Simulation summary

La4CO2S [P2/m] by r2SCAN -> absorption cross section per unit volume of a small sphere in water from 400 to 700 nm 22 μm²/μm³, absorption cross section per unit volume of a small sphere in water from 700 to 1350 nm 21 μm²/μm³
Sr3Pd2Ga9 [Immm] by r2SCAN -> absorption cross section per unit volume of a small sphere in water from 400 to 700 nm 15 μm²/μm³, absorption cross section per unit volume of a small sphere in water from 700 to 1350 nm 4.2 μm²/μm³
Ba2AuGa7 [P4mm] by r2SCAN -> absorption cross section per unit volume of a small sphere in water from 400 to 700 nm 14 μm²/μm³, absorption cross section per unit volume of a small sphere in water from 700 to 1350 nm 5.6 μm²/μm³
Pt2Cu3Zn8 [C2/m] by r2SCAN -> absorption cross section per unit volume of a small sphere in water from 400 to 700 nm 21 μm²/μm³, absorption cross section per unit volume of a small sphere in water from 700 to 1350 nm 3.2 μm²/μm³